r2SCAN+D3(BJ) gives a neutral Pt-on-Te antisite (site 2 of 2) in Pt2Se3Te (P3m1) (36-atom cell) an avg. 1NN radial relaxation around the defect (+ outward, − inward) of -0.123 angstrom and a largest displacement magnitude among host-lattice atoms of 0.283 angstrom.
r2SCAN predicts that a neutral Li antisite on the Os site in Ba₂LiOsO₆ (Fm3̄m) (40-atom simulation cell) has an avg. 1NN radial relaxation around the defect (+ outward, − inward) of 0.173 angstrom and a largest displacement magnitude among host-lattice atoms of 0.217 angstrom.